Simulation summary

Task: estimate the WC result for the sodium silver oxide NaAgO (space group I4/mmm, tetragonal) (remark: doubtful: it includes the strain energy of another functional's geometry).
Answer: ΔHf -0.79 eV/atom

Q: What does PBE give for Ge₂HfN₄ (space group Cc, monoclinic) (remark: doubtful: it includes the strain energy of another functional's geometry)?
A: The ΔHf is -0.48 eV/atom.

Q: What does PBEsol give for TiSi₅N₈ (space group I4̄, tetragonal)?
A: The ΔHf is -1.16 eV/atom.

Q: What does WC give for VLaO₂S (space group P4/mmm, tetragonal) (remark: not the ground state; doubtful: it includes the strain energy of another functional's geometry)?
A: The ΔHf is -2.37 eV/atom.